Within DFT-HSE06, TiGaH6 (space group R-3m) is found to have a computed bandgap energy of 0.0 eV.